Calculated properties

Crystal	System	Functional	Remark	E_seg,min (from a substitutional site in bulk Al3Sc, negative if bound) [eV]
substitutional Cu on the Al sublattice at the Σ3 (112)/[1-10] STGB in L1_2 Al3Sc	Γ = 1/1.64 atoms/nm²	PBEsol	not checked against measurements	-0.05